DFT results

[r2SCAN with semicore states] non-crystalline Ga-Zn oxide of metal composition Ga:Zn = 5:1, O atom (bonded to 2 Ga and 1 Zn at 1.80 to 2.11 Å), quenched structure 7, no defects (remark: such values missed their lab check; a learned potential made the glass): quadrupole coupling C_Q of ¹⁷O = 4.63 MHz
[r2SCAN with semicore states] non-crystalline In-Ga oxide of metal composition In:Ga = 1:5, O atom (bonded to 1 In and 2 Ga at 1.83 to 2.30 Å), quenched structure 8, no defects (remark: such values missed their lab check; a learned potential made the glass): quadrupole coupling C_Q of ¹⁷O = 6.45 MHz
[LAK on r2SCAN geometries] non-crystalline In-Zn oxide of metal composition In:Zn = 2:1, O atom (bonded to 2 In and 2 Zn; 2.60 Å from the defect) at two interstitial H from a split H2 (charge 0; as one H on metal and a hydroxyl; the metals nearest to either H are Zn at 1.8 Å, In at 2.0 Å, Zn at 2.5 Å, In at 2.6 Å and In at 2.6 Å) (remark: such values missed their lab check; a learned potential made the glass): quadrupole coupling C_Q of ¹⁷O = -1.89 MHz
[r2SCAN meta-GGA] amorphous In-Ga-Zn oxide (In:Ga:Zn = 1:3:2), O atom (bonded to 1 In, 1 Ga and 1 Zn; 3.90 Å from the defect) at an O vacancy holding one H (charge +1; as H on metal; the missing O was bonded to 2 Ga and 2 Zn; nearest metals Zn at 1.7 Å, Ga at 1.9 Å, Ga at 2.3 Å, Zn at 2.4 Å and Ga at 3.4 Å) (remark: such values missed their lab check; a learned potential made the glass): quadrupole coupling C_Q of ¹⁷O = 6.70 MHz, field-gradient asymmetry η = 0.25
[r2SCAN with semicore states] non-crystalline Ga-Zn oxide of metal composition Ga:Zn = 1:5, O atom (bonded to 4 Zn at 1.87 to 2.02 Å) (the lower in coupling of 2 such), quenched structure 6, no defects (remark: such values missed their lab check; a learned potential made the glass; the sign means little, as η is near 1): quadrupole coupling C_Q of ¹⁷O = 2.35 MHz
[r2SCAN meta-GGA] amorphous In-Ga-Zn oxide (In:Ga:Zn = 3:2:1), O atom (bonded to 2 In, 1 Ga and 1 Zn; 3.22 Å from the defect) at interstitial H (charge -1; as H on metal; nearest metals Zn at 1.8 Å, In at 1.8 Å, In at 2.7 Å, Zn at 3.3 Å and Zn at 3.3 Å) (remark: such values missed their lab check; a learned potential made the glass; usually not the lowest form at this charge; the sign means little, as η is near 1): quadrupole coupling C_Q of ¹⁷O = -2.25 MHz, field-gradient asymmetry η = 0.94
[r2SCAN with semicore states] non-crystalline Ga-Zn oxide of metal composition Ga:Zn = 2:1, O atom (bonded to 1 Ga and 2 Zn at 1.85 to 2.02 Å), quenched structure 5, no defects (remark: such values missed their lab check; a learned potential made the glass): quadrupole coupling C_Q of ¹⁷O = 6.42 MHz
[HSE06 on r2SCAN geometries] non-crystalline In-Ga oxide of metal composition In:Ga = 1:1, O atom (bonded to 3 In and 1 Ga; to 3 In without the defect; 2.69 Å from the defect) at an O vacancy holding one H (charge -1; as H on metal; the missing O was bonded to 3 In and 1 Ga; nearest metals Ga at 1.9 Å, In at 2.4 Å, In at 2.6 Å, In at 2.7 Å and In at 3.1 Å) (remark: such values missed their lab check; a learned potential made the glass; it may ionize in a larger cell; metals trap two of the electrons, and in HSE06 such forms are almost never as stable as charge +1; includes a lasting rearrangement of the glass): quadrupole coupling C_Q of ¹⁷O = -1.72 MHz
[LAK on r2SCAN geometries] non-crystalline In-Zn oxide of metal composition In:Zn = 1:2, O atom (bonded to 2 In and 1 Zn; to 2 In and 2 Zn without the defect; 3.92 Å from the defect) at an O vacancy holding one H (charge +1; as H on metal; the missing O was bonded to 2 In and 1 Zn; nearest metals Zn at 1.8 Å, In at 2.0 Å, In at 2.3 Å, In at 3.2 Å and Zn at 3.5 Å) (remark: such values missed their lab check; a learned potential made the glass; the sign means little, as η is near 1): quadrupole coupling C_Q of ¹⁷O = 3.76 MHz
[LAK on r2SCAN geometries] amorphous In-Ga-Zn-O (In:Ga:Zn = 1:4:1), O atom (bonded to 2 In and 1 Ga at 1.94 to 2.12 Å), quenched structure 5, no defects (remark: such values missed their lab check; a learned potential made the glass): quadrupole coupling C_Q of ¹⁷O = 3.49 MHz
[r2SCAN meta-GGA] non-crystalline In-Ga oxide of metal composition In:Ga = 2:1, O atom (bonded to 3 In and 1 Ga; 2.90 Å from the defect) at interstitial H (charge -1; as H on metal; nearest metals In at 1.9 Å, In at 1.9 Å, Ga at 2.3 Å, In at 3.2 Å and Ga at 3.3 Å) (remark: such values missed their lab check; a learned potential made the glass; usually not the lowest form at this charge): quadrupole coupling C_Q of ¹⁷O = 1.89 MHz, field-gradient asymmetry η = 0.69
[LAK on r2SCAN geometries] amorphous In-Ga oxide (In:Ga = 1:2), O atom (bonded to 2 In and 2 Ga at 1.84 to 2.32 Å), defect-free, quenched sample 3 (remark: such values missed their lab check; a learned potential made the glass): quadrupole coupling C_Q of ¹⁷O = 1.61 MHz